Calculated properties

Within HSE06 (partly with r2SCAN force constants) + T-matrix and Boltzmann transport, aluminum-site iron (FeAl) in aluminum nitride (neutral defect with 5 unpaired electrons, directionally averaged) (remark: the same calculation in r2SCAN missed its lab check; leaves out scattering by the defect's spin or reorientation) is found to have a lattice thermal conductivity at 300 K (1e17 defects/cm³) of 340 W/(m K), a lattice thermal conductivity at 300 K (1e18 defects/cm³) of 336 W/(m K), a lattice thermal conductivity at 300 K (1e19 defects/cm³) of 305 W/(m K), a lattice thermal conductivity at 300 K (1e20 defects/cm³) of 200 W/(m K) and a lattice thermal conductivity at 300 K (1e21 defects/cm³) of 84.3 W/(m K).
Methoxo(methyl)bis(methylcyclopentadienyl)hafnium adsorbed on a full inhibitor layer of aniline (bound by aniline → C6H6N* + ½ H2; 1.9 per nm²), less one molecule per cell, on Ru(0001) (clean surface) (simulation cell cross-section 1.57 nm²) was studied in optB88-vdW//r2SCAN+rVV10 (remark: not checked against measurements), where its molecular adsorption energy (negative if bound) equals -1.38 eV.
a single Mo adatom on a pseudomorphic W bilayer on Mo(110) was studied in transition-state theory on RPBE with r2SCAN+rVV10's prefactor (remark: not checked against measurements; the added element's arrangement is assumed), where its rate per path of hopping in the easiest direction (25 °C) equals 0.27 s⁻¹, its rate per path of hopping in the easiest direction (100 °C) equals 100 s⁻¹, its rate per path of hopping in the easiest direction (250 °C) equals 91000 s⁻¹ and its rate per path of hopping in the easiest direction (400 °C) equals 3.9e+06 s⁻¹.
Within HSE06 on r2SCAN geometries, an O atom (bonded to 2 In and 2 Zn at 2.04 to 2.21 Å) in amorphous In-Zn oxide (In:Zn = 1:3) (defect-free, quenched sample 2) (remark: such values missed their lab check; a learned potential made the glass; the sign means little, as η is near 1) is found to have a quadrupole coupling C_Q of ¹⁷O of -2.91 MHz.
Within B3LYP-D4/C-PCM, the second intermediate in the aqueous cleavage of the Si-N bond of SiH(NH2)2-NHSiH3 (a cluster model of hydrogen-rich nitride or polysilazane) by HF with H3O⁺ (3 further explicit waters, etchant at 1 mol/L, its parts already together, associative path; at this point: adduct) is found to have a Si-N distance (bond to the leaving group) of 1.815 Å.
Within HSE06-D3(BJ)//r2SCAN+rVV10, the reaction Hf* + 4 F* + SiH4(g) → Hf vacancy + HfHF3(g) + SiH3F(g) at a top Hf atom (originally bonded to 5 F and 1 O) on a-HfO2 with an areal fluorine density of 6.7×10¹⁴ cm⁻² (1.19 nm^2 surface supercell) (remark: r2SCAN+rVV10 missed its lab check on which materials etch; one patch of a glass that a learned potential made; the surface is metastable, as it has a lower form) is found to have an overall reaction energy per atom removed of 4.94 eV.
Within a collision-limit estimate on ωB97M-V//PBE0-D3(BJ) with Lindemann falloff, the gas-phase reaction Al(CH2CHCH2)Cl2 → Al(CH2CHCH2)Cl + Cl (remark: not checked against measurements) is found to have a log10 of an upper bound on the rate constant in s⁻¹ (300 °C, in 100 Pa of N2) of -28.4.
A substitutional manganese dopant (MnGe) in germanium (net magnetization 4 μB (q = -1), 5 μB (q = -2)) was studied in DFT (r2SCAN) (remark: such values missed their lab check), where its relaxation energy (charge -1, from the geometry of charge -2) equals 0.03 eV, its Huang Rhys factor (charge -1, from the geometry of charge -2) equals 3.2, its effective phonon energy (charge -1, along the -1/-2 configuration coordinate) equals 10 meV, its relaxation energy (charge -2, from the geometry of charge -1) equals 0.05 eV, its Huang Rhys factor (charge -2, from the geometry of charge -1) equals 4.0 and its effective phonon energy (charge -2, along the -1/-2 configuration coordinate) equals 11 meV.
gaseous AlHF2 (10 Pa in 100 Pa of N2) was studied in unimolecular rate theory on ωB97M(2)//PBE0-D3(BJ) (remark: the same calculation in ωB97M-V missed its lab check on main-group rates), where its log10 of the total one-step unimolecular decomposition rate in s⁻¹ (100 °C) equals -31.3, its log10 of the total one-step unimolecular decomposition rate in s⁻¹ (200 °C) equals -22.2, its log10 of the total one-step unimolecular decomposition rate in s⁻¹ (300 °C) equals -16.3 and its log10 of the total one-step unimolecular decomposition rate in s⁻¹ (400 °C) equals -12.3.
the reaction SiH2Cl2* → SiHCl2* + H* on Si-terminated CoSi2(111) precovered with 6.3 CH2CHCH2 per nm² (cell cross-section 1.12 nm^2) was studied in rev-vdW-DF2 (remark: the surface itself rearranges; the search may have missed a lower arrangement of the layer; the barrier may be too low, as DFT didn't follow the whole path; a lower path may have been missed), where its Si-H distance in the transition state (breaking bond) equals 2.18 Å, its magnitude of the transition state's imaginary frequency (rigid slab) equals 226 cm-1, its net Bader charge on the adsorbate in the transition state equals -0.49 e and its zero-point correction to the forward barrier equals -0.09 eV.
an isolated pair of neutral Ti and Ga atoms (lowest electronic state found, the interaction energy over the bare nuclei's repulsion) was studied in scalar-relativistic r2SCAN (remark: not checked against measurements), where its screening function (0.25 Å apart) equals 0.190, its screening function (0.3 Å apart) equals 0.148, its screening function (0.35 Å apart) equals 0.118, its screening function (0.4 Å apart) equals 0.0963, its screening function (0.45 Å apart) equals 0.0767 and its screening function (0.5 Å apart) equals 0.0602.
Within RPBE on r2SCAN geometries, a recoiling Mg atom in MgO in Fm-3m (bonded to 6 O, 184-atom cell at 0 K, kicked along [-1 -0.15 0.14], 12° from pointing at a bonded neighbour, on a line that passes 0.4 Å from the O atom 2.0 Å ahead, one trajectory after a recoil of 81 eV) (remark: not checked against measurements) is found to have an energy stored in the relaxed damage of 9.70 eV.